DFT results

crystal; symmetry; system; method; remark; result
product complex (PC) for the ligand exchange Si(CH3)4(g) + BH3(g) → SiH(CH3)3(g) + BH2CH3(g); -; 2S+1 = 1; PBE0-D3(BJ)//ωB97X-D3(BJ); not checked against measurements; ΔH_298 with respect to the isolated reactants -56.7 kJ/mol
Ru (0001), bare; -; "reaction MoO2Cl2 → MoO2Cl* + Cl* at a full inhibitor layer of butylphosphonic acid (bound by BuPO3H2 → PC4H10O3* + ½ H2; 5.7 per nm²), 1.57 nm² periodic slab model"; r2SCAN+rVV10; "not checked against measurements; an inhibitor lifts off the surface, over an unknown barrier; includes a rearrangement of the surface; the adsorbed precursor is ionized, so this holds only at about one per cell; the inhibitors move aside, over an unknown barrier; the reference layer relaxed to a lower form; the top may be a constrained point on the way into the layer"; reaction barrier from the adsorbed state 0.44 eV
bare Cu2O(111); -; ordered monolayer of the phosphonic acid C6H2F5O3P (R-PO(OH)2 → RPO3H* + H*, R = pentafluorophenyl, H* on a surface anion); BEEF-vdW on rev-vdW-DF2 geometries; "not checked against measurements; a non-stoichiometric surface may be more stable; a small difference, which magnifies errors; at one density or more, includes a rearrangement of the surface; at one density or more, a proton has passed between the heads, so the equation gives their average form"; differential reaction energy per molecule from 2.15 to 3.23 molecules/nm² (negative = favorable) -2.9 eV
TiN (titanium nitride); Fm-3m, #225; freestanding NW (wire axis ∥ [100], D = 0.48 nm), 8 atoms/cell, cell formula Ti4N4; r2SCAN meta-GGA; this method missed its lab check on elements' work functions; Φ 2.59 eV
single W atom on free-standing monolayer 1H-MoSe2 with a V_MoSe3 vacancy complex (one Mo and three neighbouring Se, cut from the upper face); -; where the adatom comes to rest from above, 2D periodic sheet model with 77 atoms; r2SCAN+rVV10; -; "top filled electronic level, measured from the vacuum level on the side where the atom sits -5.39 eV; LUMO energy relative to the vacuum level on the atom's side -4.80 eV"
two-atom system of uncharged Ne and Se in free space; -; b = 0 trajectory on the lowest electronic state found, as a function of relative translational energy; scalar-relativistic ωB97M-V; not checked against measurements; "apsis of the collision at 1000 eV 0.440 Å; apsis of the collision at 3000 eV 0.2888 Å"
Co (0001), bare; -; "reaction Hf(NMe2)4 → C8H23HfN4* + H* (by C-H scission; Hf(NMe2)4 = tetrakis(dimethylamido)hafnium) at a full inhibitor layer of butanethiol (bound by BuSH → C4H9S* + ½ H2; 6.1 per nm²), lateral cell area 1.47 nm², under 10 Pa of gas"; transition-state theory on optB88-vdW//r2SCAN+rVV10; "not checked against measurements; a surface atom is drawn up, over an unknown barrier; from a constrained structure, not a true saddle; with estimated vibrations"; log10 of the first-order rate constant for reaction of the adsorbed species, in s⁻¹, at 250 °C -39.5
α-cristobalite SiO2(101) with 4.9 single silanols per nm²; -; "C atom (in a molecule with no bond to the surface; bonded to H, O and 2 C) of intact adsorbed iPrOH, coverage 0.61 per nm²"; HSE06 ΔSCF on r2SCAN+rVV10 geometries; its lab check passed, but had no case like this; C 1s core-level binding energy (CLBE, from the surface's pre-adsorption vacuum level, aligned to one measured peak) 292.57 eV
a-Si3N4 with 4.3 NH2/nm² and 4.3 NH/nm²; -; "reaction N-H* + Ru(PhEt)(Et-chd) → N-Ru(Et-chd)(PhEt·H)* (Ru(PhEt)(Et-chd) = (1-ethyl-1,4-cyclohexadiene)(ethylbenzene)ruthenium) at a full inhibitor layer of acetic acid (bound by AcOH + NH2* → C2H3O2* + NH3; 4.3 per nm²), lateral cell area 1.16 nm², under 10 Pa of gas"; transition-state theory on HSE06-D3(BJ)//r2SCAN+rVV10; "not checked against measurements; crowded by its periodic images; its edge-sharing tetrahedra may be unusually reactive; one patch of a glass that a learned potential made; the product can fall back, so it assumes a further step that takes 1 s; the slab has a lower form; with estimated vibrations"; "log10 of the site-normalized net reaction rate in s⁻¹ at 150 °C, with competing channels neglected -41.2; log10 of the site-normalized net reaction rate in s⁻¹ at 250 °C, with competing channels neglected -36.3; log10 of the site-normalized net reaction rate in s⁻¹ at 350 °C, with competing channels neglected -33.0"
gaseous InCl(PH3)⁻; -; doublet, anion of: chloro(phosphine)indium; ωB97X-D3(BJ); -; "zero-point energy correction 0.722 eV; lowest harmonic vibrational frequency 88 cm⁻¹; maximum harmonic vibrational wavenumber 2478 cm⁻¹"
TiSi2 (titanium disilicide); Fddd, #70; randomly distributed H interstitials, c = 2.9/100 per lattice site; DFT (PBEsol); -; "minimum H–H nearest-neighbor distance 3.12 Å; smallest separation between any hydrogen atom and its nearest titanium neighbour 1.82 Å; smallest separation between any hydrogen atom and its nearest silicon neighbour 1.75 Å; minimum Ti–Ti nearest-neighbor distance 3.15 Å; smallest separation between any titanium atom and its nearest silicon neighbour 2.47 Å; minimum Si–Si nearest-neighbor distance 2.46 Å"
magnesium- and tantalum-codoped wurtzite AlN, with 33.3% and 16.7% of cation sites occupied, respectively; -; fully relaxed, single Al24Mg16Ta8N48 SQS, single domain; HSE06 hybrid DFT; not checked against measurements; "e31 -0.55 C/m2; e15 -0.18 C/m2; substrate-clamped piezoelectric coefficient (e31,f) -2.87 C/m2"
bcc Mo(110) under a thin melt-quenched MoO3 layer; -; layer of 43 atoms per nm², mean of 2 samples, 112 Å² surface cell; r2SCAN meta-GGA; "not checked against measurements; a learned potential made the layer; a lower electronic state was found but not used"; "k∥-conserving fraction of electron reflection 0.44; R_inter (fraction of electrons reflected into another band) 0.37"
rhombohedral VI3; R-3; -; rev-vdW-DF2; open d shells are described poorly without a U; atomic volume 34.2 Å³/atom
amorphous In-Ga-Zn oxide (In:Ga:Zn = 2:1:1); -; "Ga atom (bonded to 4 O; 3.98 Å from the defect) at an O vacancy (charge +2; the missing O was bonded to 1 In and 2 Ga; nearest metals In at 2.0 Å, Ga at 2.6 Å, Ga at 2.7 Å, Zn at 3.1 Å and Zn at 3.3 Å)"; HSE06 on r2SCAN geometries; "such values missed their lab check; a learned potential made the glass"; ⁷¹Ga quadrupolar coupling constant C_Q -26.1 MHz
the reaction CH3C(O)NC* → CH3CO* + CN* on Ir(111); -; -; rev-vdW-DF2; not checked against measurements; reaction energy with each species adsorbed separately 0.36 eV
PtSb2Zr6; P-62m, #189; relaxed using the r2SCAN functional; r2SCAN + SOC + Boltzmann transport with a constant mean free path; "the same calculation in r2SCAN missed its lab check; so anisotropic that a polycrystal's value can lie far from the mean"; single-band carrier concentration at 295 K from the absolute value of the mean RH 0.875 ×10²² cm⁻³
anatase TiO2:Al,Ta (2 Al and 2 Ta at Ti sites, 8-formula-unit cell); -; minimum-energy configuration among those examined, symmetry C222, at zero applied stress; DFT-LDA; not checked against measurements; theoretical bandgap energy 2.44 eV
3C-silicon carbide; F-43m, #216; Bi substituting for C (BiC), BTE-RTA, T = 300 K, q = +1, n_def = 1e20 cm⁻³, carrier-phonon scattering not included; r2SCAN + T-matrix and Boltzmann transport; "this method missed its lab check on dopants that give free carriers; the defect's scattering is probably a little low"; "frequency up to which the spectral thermal conductivity integrates to 50% of κ_lat 5.9 THz; phonon MFP at 50% thermal conductivity accumulation 110 nm"
gas-phase ion-pair formation e⁻ + Hf(NMe2)3(OiPr) → Hf(NMe2)3⁺ + OiPr⁻ + e⁻; -; -; r2SCAN-D4//ωB97X-D3(BJ); not checked against measurements; 0 K thermochemical threshold energy 8.72 eV
Si-doped Pt(111) (one substitutional dopant, site 4.6 Å below the surface); -; -; rev-vdW-DF2; -; "z(Si) − z(top atoms of clean surface) -4.49 Å; Si displacement from the ideal lattice site 0.09 Å; nearest-neighbor Si–Pt distance 2.63 Å; Si Bader charge 1.04 e; largest atomic displacement in the host lattice 0.10 Å"
Si (silicon); P6_3/mmc, #194; Sn-on-Si substitutional defect at the (0001)-plane I3 (T2) SF, q = 0; r2SCAN (VASP); not checked against measurements; "segregation energy at the site closest to the fault plane (negative = bound) 0.011 eV; change in fault energy per 1% of sites, estimated for a dilute random solid solution 1.1 mJ/m²"
Al7N8Sc; Cm, #8; Cr in an interstitial position (Cr(i)), ordered alloy; r2SCAN with HSE06 band edges; "a lower state may be missing; less sure for a partly filled d or f shell; the host's gap may be too narrow"; "(+/0) thermodynamic transition level above the valence band edge 4.20 eV; (+/0) thermodynamic transition level below the conduction band edge 1.15 eV"
two-atom system of uncharged Li and V in free space; -; b = 0 trajectory on the lowest electronic state found, as a function of relative translational energy; scalar-relativistic Hartree-Fock; not checked against measurements; "apsis of the collision at 1000 eV 0.2561 Å; apsis of the collision at 3000 eV 0.1417 Å"
gaseous RhCl; -; name: rhodium monochloride; ωB97M-V//ωB97X-D3(BJ); "not checked against measurements; spin-contaminated"; "vertical EA 1.44 eV; adiabatic electron affinity (EA_a) 1.52 eV; anion vertical electron detachment energy (VEDE) 1.52 eV"
TaC(100)-supported Rh_5 cluster (bare support); -; putative global minimum, unreacted with the surface; DFT (PBEsol); "the same calculation in r2SCAN+rVV10 missed its lab check; a larger cell may hold a lower, longer shape"; "Eb = [n E_adatom/slab − E_cluster/slab − (n − 1) E_slab]/n 0.51 eV; E_detach (one atom to an isolated adatom) 0.72 eV; per-atom energy with the bulk metal as zero 0.56 eV; energy released per atom on forming the adsorbed cluster from free gas-phase atoms (positive if exothermic) 6.11 eV; energy cost of dividing into two surface-bound clusters with 3 and 2 atoms 0.58 eV"
indium zinc oxide (amorphous, 1 In per 5 Zn); -; "O atom (bonded to 4 Zn; 3.48 Å from the defect) at an O vacancy holding one H (charge +1; as H on metal; the missing O was bonded to 4 Zn; nearest metals Zn at 1.9 Å, Zn at 2.0 Å, Zn at 2.0 Å, Zn at 2.8 Å and Zn at 3.1 Å)"; r2SCAN meta-GGA; "such values missed their lab check; a learned potential made the glass"; "¹⁷O quadrupole coupling C_Q (eQV_zz/h) 1.31 MHz; EFG asymmetry parameter η 0.39"
InGaZnO4 quenched into the amorphous state at 3 K ps⁻¹; -; "O atom (bonded to 1 In, 2 Ga and 1 Zn; 2.73 Å from the defect) at an O vacancy (charge +2; the missing O was bonded to 2 Ga and 1 Zn; nearest metals Ga at 1.9 Å, Ga at 2.0 Å, Zn at 2.7 Å, Zn at 2.8 Å and Zn at 3.2 Å)"; r2SCAN meta-GGA; "such values missed their lab check; a learned potential made the glass"; "¹⁷O quadrupole coupling C_Q (eQV_zz/h) 2.22 MHz; EFG asymmetry parameter η 0.69"
gaseous MoOCl(OEt); -; name: chloro(ethoxo)oxomolybdenum; ωB97M-V//ωB97X-D3(BJ); -; "Mo-centred 4d character of the orbital holding the additional electron in the structurally relaxed anion 70 %; Mo-centred 5s character of the orbital holding the additional electron in the structurally relaxed anion 24 %; RMS radius of the excess-electron orbital in the relaxed anion 1.6 Å"
non-crystalline In–Ga–Zn oxide with [In]:[Ga]:[Zn] = 1:3:2; -; O atom (neighbours Ga at 1.85 Å (which has 4 O), Ga at 1.85 Å (4 O), Zn at 2.06 Å (4 O)), defect-free, melt-quenched sample 4, broadened by 1 eV, energy scale aligned to the experimental peak of ZnO; r2SCAN with half a core hole; "such values missed their lab check; a learned potential made the glass"; "O K-edge XANES onset energy at σ = 0.25 Mb 532.39 eV; spectral centroid Ec of the oxygen K-edge absorption in the range 528 to 548 eV 539.02 eV; photon energy of the 1st of 3 absorption maxima at the oxygen K edge 534.3 eV; O K-edge absorption peak energy (2nd of 3 peaks) 537.2 eV; photon energy at the 3rd of 3 O K-edge absorption maxima 543.8 eV"
gallium zinc oxide (amorphous, 1 Ga per 2 Zn); -; "O atom (bonded to 1 Ga and 3 Zn; 3.19 Å from the defect) at an O vacancy holding one H (charge -1; as H on metal; the missing O was bonded to 2 Ga and 1 Zn; nearest metals Zn at 1.6 Å, Ga at 1.8 Å, Zn at 3.0 Å, Ga at 3.2 Å and Zn at 3.3 Å)"; LAK on r2SCAN geometries; "such values missed their lab check; a learned potential made the glass; metals trap two of the electrons, and in HSE06 such forms are almost never as stable as charge +1"; ¹⁷O quadrupole coupling C_Q (eQV_zz/h) 2.99 MHz
gas-phase ion-pair formation e⁻ + Mo(allyl) → Mo⁺ + allyl⁻ + e⁻; -; -; PBE0-D3(BJ)//ωB97X-D3(BJ); not checked against measurements; 0 K thermochemical threshold energy 8.51 eV